DFT results

Crystal; Symmetry; Theory; Resistivity rise at 300 K [% per K]; Resistivity at 77 K [μΩ cm]; Resistivity of 8nm wire along best of three axes at 300 K [μΩ cm]; Current weighted mean free path at 300 K [nm]; Drude lifetime at 300 K [fs]; Electronic thermal conductivity by Wiedemann Franz at 300 K [W/(m K)]
In₃Rh; P4₂/mnm, #136; r²SCAN; 0.34; 16; 100; 6.6; 10; 10
Ru₂LaAs₂; I4/mmm, #139; r²SCAN; 0.34; 20; 48; 1.9; 3.2; 8.5
FeB-type CuLa; -; r²SCAN; 0.34; 19; 86; 4.1; 9.5; 8.5
Ni₂YP₂; I4/mmm, #139; r²SCAN; 0.38; 2.3; 26; 9.6; 15; 41
Ni₂SrP₂; I4/mmm, #139; r²SCAN; 0.37; 4.8; 32; 3.9; 6.7; 24
Zr₄C₂SbSe; P-6m2, #187; PBEsol + SOC; 0.39; 3.7; 36; 8.6; 13; 30
Sn₄As₃; R-3m, #166; r²SCAN; 0.35; 4.5; 36; 8.7; 8.4; 31
Ti₅P₃; Pnma, #62; PBEsol; 0.38; 23; 180; 1.6; 8.0; 3.9
CoSbTe; Pmn2₁, #31; PBEsol + SOC; 0.38; 3.3; 49; 18; 36; 30
epsilon-tantalum nitride; P-62m, #189; PBEsol + SOC; 0.44; 1.2; 29; 32; 41; 64
PrZn3; Pnma; r²SCAN; 0.34; 19; 99; 2.4; 5.2; 8.1
B2 W₀.₅Mo₀.₅; Pm-3m, #221; r²SCAN; 0.38; 0.74; 17; 14; 14; 120
HoAu2In; Fm-3m; r²SCAN; 0.34; 4.4; 31; 6.3; 6.0; 38
CdNi₄Er; F-43m, #216; r²SCAN; 0.37; 1.7; 31; 11; 29; 61
InPd₂; Pnma, #62; r²SCAN; 0.35; 2.1; 15; 13; 16; 68
RhPtSb2; P-3m1; PBEsol + SOC; 0.34; 4.6; 32; 5.4; 6.4; 33
WV₄Ta; F-43m, #216; r²SCAN; 0.41; 1.1; 45; 21; 36; 62
PtMg₂; I4/mcm, #140; r²SCAN; 0.37; 1.6; 37; 22; 23; 69
HfFe6Ge6-type Sn₆V₆Lu; -; PBEsol + SOC; 0.35; 17; 110; 6.9; 18; 8.7
anticotunnite magnesium silicide; -; r²SCAN; 0.38; 8.1; 88; 11; 17; 12
PtPrSb; P6₃mc, #186; r²SCAN; 0.34; 12; 87; 9.6; 15; 13
Pd₂CaP₂; I4/mmm, #139; r²SCAN; 0.36; 3.5; 20; 7.2; 9.4; 36
Pt₃Te₂; R32, #155; PBEsol + SOC; 0.35; 4.5; 51; 11; 18; 32
sudburyite (PdSb); P63/mmc; PBEsol + SOC; 0.34; 3.2; 29; 7.4; 7.5; 48
ordered Mg₀.₅Zn₀.₅Ag; Fm-3m, #225; r²SCAN; 0.35; 0.97; 15; 19; 13; 150
Hf2C; Fd-3m; PBEsol + SOC; 0.40; 3.4; 47; 12; 25; 31
Ti₅Ge₃N; P6₃/mcm, #193; r²SCAN; 0.39; 7.3; 52; 3.6; 12; 11
W₇Ta; Im-3m, #229; r²SCAN; 0.37; 0.58; 19; 25; 23; 170
Cu₅Si (pentacopper silicide); P-62m, #189; r²SCAN; 0.37; 0.97; 11; 13; 14; 110
BiAg₃Se₄; I-42m, #121; r²SCAN; 0.34; 30; 160; 2.9; 8.1; 5.4
Ni₂CaGe₂; I4/mmm, #139; r²SCAN; 0.36; 3.2; 26; 6.1; 9.5; 41
ordered Zr₃In₀.₂₅Al₀.₇₅; P4/mmm, #123; r²SCAN; 0.36; 7.2; 62; 3.9; 9.3; 16